Computed values

DFT-r2SCAN gives Ca2Nb2O7 [P21] a shear modulus of 68 GPa and a Young's modulus of 172 GPa.
DFT-HSE06 gives actinium zinc oxide (Ac₂ZnO₄) [P4₂/ncm] a formation energy of -2.83 eV/atom.
DFT-r2SCAN gives Ti6C5Sb [R3m] a shear modulus of 139 GPa and a Young's modulus of 340 GPa.
DFT-HSE06 predicts that Tm2InTe [Cmcm] (remark: 4f levels left out) has a calculated band gap of 0.00 eV.
DFT-r2SCAN predicts that the (110) surface of antiperovskite Ca₃SnO [Pm-3m] has a surface energy of 0.95 J/m2.
DFT-r2SCAN predicts that Sc₃WRe₅ intermetallic [Imma] has a formation energy of -0.31 eV/atom.
DFT-r2SCAN predicts that MoSi62As [R3m] has a density of 2.45 g/cm³, an energy above competing phases of 68 meV/atom and a cohesive energy of 4.61 eV/atom.
r²SCAN+D4 gives Ta2Se [P4/nmm] a bulk modulus of 79 GPa.